Calculated properties

crystal, space group, case, theory, remark, result
Ta, Im-3m, "free-standing 1.33 nm diameter [110] nanowire, 36 atoms per repeat", PBEsol + non-self-consistent spin-orbit coupling on rescaled r²SCAN geometries, functionals differ widely on its moments, density of states at the Fermi level 1.42 states/(eV atom)
RhAl, Pm-3m, "free-standing 1.33 nm diameter [111] nanowire, 54 atoms per repeat, as Al27Rh27", r2SCAN, -, density of states at the Fermi level 0.490 states/(eV atom)
Ir, Fm-3m, "free-standing 4.04 nm thick (100) film, 21 atomic layers", PBEsol + non-self-consistent spin-orbit coupling on rescaled r²SCAN geometries, a lower magnetic state may have been missed, density of states at the Fermi level 0.936 states/(eV atom)
W, Im3̄m, "carbon atoms inserted at random interstitial positions, 6.0 per 100 lattice sites", LDA on PBEsol geometries, -, density of states at the Fermi level 0.52 states/(eV atom)
NTi, Fm3̄m, "random distribution of H on the N sublattice, 12.0 per 100 lattice sites, or 24% of the N sites", PBEsol, -, density of states at the Fermi level 0.42 states/(eV atom)
Al, Fm3̄m, "freestanding 0.4 nm thick membrane with (100) surface orientation, made, 2 atomic layers", PBEsol on rescaled r²SCAN geometries, -, density of states at the Fermi level 0.514 states/(eV atom)
AlCo, Pm3̄m, "unsupported Ø 0.66 nm nanowire with [110] axial orientation, made, 12 atoms per repeat, as Al6Co6", r²SCAN on rescaled PBEsol geometries, -, density of states at the Fermi level 0.429 states/(eV atom)
Ru2Al3, I4/mmm, "randomly placed interstitial O atoms, 3.0 per 100 lattice sites", LDA on PBEsol geometries, -, density of states at the Fermi level 0.27 states/(eV atom)
CoSi, P2₁3, "unsupported Ø 0.65 nm nanowire with [100] axial orientation, made, 14 atoms per repeat, as Co7Si7", RPBE on rescaled r²SCAN geometries, partly reconstructed from the ideal cut, density of states at the Fermi level 0.879 states/(eV atom)
NZr, Fm3̄m, "random distribution of Cl on the N sublattice, 12.0 per 100 lattice sites, or 24% of the N sites", r²SCAN on PBEsol geometries, -, density of states at the Fermi level 0.37 states/(eV atom)
NbP, I4₁md, "freestanding 0.44 nm thick membrane with (112) surface orientation, made, 4 atomic layers, unlike faces with the top one Nb-terminated", PBEsol on rescaled r²SCAN geometries, -, density of states at the Fermi level 0.134 states/(eV atom)
AlRu, Pm3̄m, "oxygen atoms inserted at random interstitial positions, 11.8 per 100 lattice sites", LDA on PBEsol geometries, -, density of states at the Fermi level 0.53 states/(eV atom)
Al₃Sc, Pm3̄m, "unsupported Ø 0.47 nm nanowire with [110] axial orientation, made, 6 atoms per repeat, as Al4Sc2", r2SCAN, another spin state competes, density of states at the Fermi level 0.679 states/(eV atom)
amorphous W45B30N25, -, melt-quenched, r²SCAN on PBEsol geometries, some light atoms bonded to each other; a learned potential made the glass, N(E_F) 0.31 states/(eV atom)
Al₂Sc, Fd3̄m, "random vacancies on the Sc sublattice, 5.9 per 100 lattice sites, or 18% of the Sc sites", PBEsol, -, density of states at the Fermi level 0.57 states/(eV atom)
Si₂W, I4/mmm, "random distribution of Ge on the Si sublattice, 3.2 per 100 lattice sites, or 5% of the Si sites", r²SCAN on PBEsol geometries, -, density of states at the Fermi level 0.083 states/(eV atom)
Cu, Fm3̄m, "freestanding 0.54 nm thick membrane with (100) surface orientation, made, 3 atomic layers", RPBE on rescaled r²SCAN geometries, -, density of states at the Fermi level 0.364 states/(eV atom)
AlIr, Pm3̄m, "unsupported Ø 0.83 nm nanowire with [100] axial orientation, made, 12 atoms per repeat, as Al6Ir6", PBEsol on rescaled r²SCAN geometries, -, density of states at the Fermi level 0.397 states/(eV atom)
CoSi₂, Fm3̄m, "random distribution of Ge on the Si sublattice, 5.8 per 100 lattice sites, or 9% of the Si sites", r²SCAN on PBEsol geometries, -, density of states at the Fermi level 0.31 states/(eV atom)
Si₂V, P6₂22, "unsupported Ø 0.46 nm nanowire with [21̄1̄0] axial orientation, made, 6 atoms per repeat, as V2Si4", RPBE on rescaled r²SCAN geometries, "its moments gain little, and may vanish with more k-points", "electronic DOS per atom at the Fermi energy (smearing applied, Fermi energy in the bandgap) 0.0102 states/(eV atom)"
SiTi, Pnma, "random distribution of Ti on the Si sublattice, 12.0 per 100 lattice sites, or 24% of the Si sites", r²SCAN on PBEsol geometries, "run without spin, though such a defect may be magnetic; the lattice partly rebuilt itself on relaxing; a cell changed shape, which a film might not allow", density of states at the Fermi level 0.73 states/(eV atom)
RuSi, Pm3̄m, "random vacancies on the Si sublattice, 11.8 per 100 lattice sites, or 24% of the Si sites", LDA on PBEsol geometries, -, density of states at the Fermi level 0.69 states/(eV atom)
NiSi₂, Fm3̄m, "freestanding 1.14 nm thick membrane with (110) surface orientation, made, 6 atomic layers", PBEsol on rescaled r²SCAN geometries, -, density of states at the Fermi level 0.225 states/(eV atom)
Al₃Ti, I4/mmm, "random distribution of Al on the Ti sublattice, D022 structure, 6.2 per 100 lattice sites, or 25% of the Ti sites", LDA on PBEsol geometries, -, density of states at the Fermi level 0.43 states/(eV atom)